formula & system & theory & remark & reactive adsorption energy from the gas (negative if exothermic) [eV] \\
\hline
HCl adsorbed on hydroxylated wurtzite ZnO(0001) with 5.6 bridging OH per nm² & coverage 0.92 per nm², reacted: split into Cl (on Zn) and H (on O), 1 Cl-H bond opened & ωB97M-V//r2SCAN+rVV10 & not checked against measurements; the slab has an unscreened polarization field & -2.36 \\
SF$_{6}$ adsorbed on Si(100)-(2×1) with one NH$_{2}$ and one H per dimer, all NH$_{2}$ on the same side of the row & coverage 0.85 per nm², reacted: split into SF4 (unbound) and 2 × F (on Si), 2 S-F bonds opened & r2SCAN+rVV10 & not checked against measurements; other products may be lower & -3.89 \\
CF$_{2}$ on α-cristobalite SiO$_{2}$(101) with 4.9 Si-CH$_{3}$/nm² & coverage 0.61 per nm², reacted: CHF2 (with H from the surface, on C) & r2SCAN+rVV10 & not checked against measurements; other products may be lower & -2.82 \\
Sn(NMe2)4 adsorbed on bare Si0.5Ge0.5(100), with buckled dimers (p(2×2)) & coverage 0.82 per nm², reacted: split into SnC6H18N3 (on Ge and Si) and C2H6N (on Si), 1 Sn-N bond opened & ωB97M-V//r2SCAN+rVV10 & the same calculation in r2SCAN+rVV10 missed its lab check; one random arrangement of the alloy; other products may be lower & -5.52 \\
NO adsorbed on bare C54-TiSi2(001) & coverage 0.64 per nm², reacted: split into N (on Si and Ti) and O (on Si and Ti), 1 N-O bond opened & rev-vdW-DF2 & not checked against measurements; the thin slab distorts; the surface is metastable, as it has a lower form; other products may be lower & -6.53 \\
hexafluoroacetylacetone (enol) adsorbed on bare monoclinic HfO2(-111) & coverage 0.76 per nm², reacted: split into C5HO2F6 (on Hf) and H (on O), 1 O-H bond opened & r2SCAN+rVV10 & not checked against measurements; other products may be lower & -2.99 \\
HfBr$_{4}$/RuO$_{2}$(110) adsorption system with a bare substrate & coverage 0.85 per nm², reacted: split into HfBr3 (on O and Ru) and Br (on Ru), 1 Br-Hf bond opened & r2SCAN+rVV10 & this method missed its lab check; the slab's magnetism is unchecked; the slab's magnetism is probably much exaggerated; other products may be lower & -4.67 \\
hexafluoroacetylacetone (enol) adsorbed on bare rutile TiO2(110) & coverage 0.87 per nm², reacted: split into C5HO2F6 (on Ti) and H (on O), 1 O-H bond opened & rev-vdW-DF2//r2SCAN+rVV10 & not checked against measurements; depends on the slab's thickness; other products may be lower & -1.81 \\
SiHCl$_{3}$/TiN(100) adsorption system with a bare substrate & coverage 0.86 per nm², reacted: split into SiHCl2 (on Ti) and Cl (on Ti), 1 Si-Cl bond opened & vdW-DF2 & the same calculation in r2SCAN+rVV10 missed its lab check; other products may be lower & -2.25 \\
NF$_{3}$ adsorbed on the hydroxylated monoclinic ZrO$_{2}$ (-111) surface (4.5 bridging OH/nm²) & coverage 0.75 per nm², reacted: split into NO (with O from the surface, unbound) and 3 × F (on Zr), 3 F-N bonds opened & ωB97M-V//r2SCAN+rVV10 & not checked against measurements; other products may be lower & -5.42 \\
hexafluorobutadiene adsorbed on bare β-Ga2O3(010) & coverage 0.73 per nm², reacted: split into F (on Ga) and C4F5 (on Ga and O), 1 C-F bond opened & RPBE-D3//r2SCAN+rVV10 & not checked against measurements; the surface is metastable, as it has a lower form; other products may be lower & -3.05 \\
BuPO3H2 adsorbed on Mo(110), with half a layer of O in threefold hollows (2×1) & coverage 0.55 per nm², reacted: split into C4H10PO3 (on Mo) and H (on O), 1 O-H bond opened & vdW-DF2 & not checked against measurements; other products may be lower & -2.11 \\